Computed values

According to r²SCAN, a (010) slab of monoclinic AlAs3In4Sb2 (Cm) (4.4 Å thick) has a surface energy of 0.44 J/m2.
According to TM, a (100) slab of tetragonal Hf2RuSi2 (P4/mbm) (12.5 Å thick) (remark: doubtful: it includes the strain energy of another functional's geometry) has a surface energy of 2.79 J/m2.
According to r2SCAN+D3(BJ)-ATM, a (001) slab of orthorhombic Ir6Ti5Zn (Immm) (12.3 Å thick) has a surface energy of 2.82 J/m2.
At the WC level, a (100) slab of tetragonal BaGa2Ge2 (I4/mmm) (13.4 Å thick) (remark: doubtful: it includes the strain energy of another functional's geometry) shows a surface energy of 0.58 J/m2.
At the SevenNet-l3i5 (machine-learned potential) level, the (001) surface of YIrSn (Pnma) (8.0 Å film) shows a surface energy of 0.92 J/m2.
According to r2SCAN+D4, a (110) slab of monoclinic I4In2Sr (C2/m) (13.3 Å thick) has a surface energy of 0.21 J/m2.
According to r2SCAN+SOC, a (110) slab of full-Heusler Pd2ScSn (11.5 Å thick) has a surface energy of 1.20 J/m2.
At the r2SCAN+D3(BJ)-ATM+SOC level, a (110) slab of cubic CuPtTaZn (F-43m) (4.3 Å thick) (remark: doubtful: it includes the strain energy of another functional's geometry) shows a surface energy of 2.08 J/m2.
At the PET-OMAD-S+D3(BJ) (machine-learned potential) level, a (111) slab of cubic Hf6In2S (Fm-3m) (15.8 Å thick) shows a surface energy of 2.32 J/m2.
According to PBEsol, a (010) slab of monoclinic CSi (Cm) (7.4 Å thick) has a surface energy of 1.28 J/m2. As measured, CSi (hexagonal, P63mc) has a mean surface energy of 3 J/m².
At the vdW-DF3-opt2 level, a (100) slab of monoclinic Bi2Mg (C2/m) (10.2 Å thick) (remark: doubtful: it includes the strain energy of another functional's geometry) shows a surface energy of 0.49 J/m2.
At the r²SCAN level, a (11-20) slab of hexagonal Co3Cu2Ni (P-6m2) (6.2 Å thick) shows a surface energy of 2.24 J/m2.
At the WC level, a (100) slab of orthorhombic Br2CuLi4N (Immm) (5.5 Å thick) (remark: doubtful: it includes the strain energy of another functional's geometry) shows a surface energy of 0.93 J/m2.
At the HSE06 level, a (11-20) slab of hexagonal AgAs2AuCa2 (P-6m2) (6.6 Å thick) (remark: doubtful: it includes the strain energy of another functional's geometry) shows a surface energy of 0.86 J/m2.
According to PBEsol, the (110) surface of PtGe2 (Pnnm) (16.9 Å film) has a surface energy of 1.02 J/m2.
At the optB88-vdW level, a (11-20) slab of hexagonal AsCNbTi (P-6m2) (8.1 Å thick) (remark: doubtful: it includes the strain energy of another functional's geometry) shows a surface energy of 2.40 J/m2.
According to PBEsol, a (11-20) slab of trigonal Cl3Li6N (P-3m1) (7.2 Å thick) has a surface energy of 0.47 J/m2.
According to r²SCAN, a (010) slab of orthorhombic ordered Rb0.5K0.5Au (Amm2) (7.0 Å thick) (remark: doubtful: the cells may differ in a second way, such as a distortion that only some of them made, so their differences needn't come from the stated change) has a surface energy of 0.41 J/m2.
According to LDA, a (110) slab of cubic Fe2InNb (Fm-3m) (8.6 Å thick) (remark: doubtful: it includes the strain energy of another functional's geometry) has a surface energy of 2.67 J/m2.
According to HSE06, a (100) slab of tetragonal AsNi5Zn2 (I4/mmm) (5.4 Å thick) (remark: doubtful: it includes the strain energy of another functional's geometry) has a surface energy of 1.60 J/m2.
At the GAM level, a (100) slab of tetragonal Ag2CaGa2 (P4/nmm) (4.3 Å thick) (remark: doubtful: it includes the strain energy of another functional's geometry) shows a surface energy of 0.54 J/m2.
At the r2SCAN+rVV10+SOC level, the (100) surface of V3W3Mo2 (Immm) (4.6 Å film) shows a surface energy of 3.96 J/m2.
At the HSE06 level, a (100) slab of monoclinic C2TaV (C2/m) (19.4 Å thick) (remark: doubtful: it includes the strain energy of another functional's geometry) shows a surface energy of 1.47 J/m2.
According to EAM (force field), a (100) slab of tetragonal CoPt2Zr (I4/mmm) (5.8 Å thick) has a surface energy of 2.09 J/m2.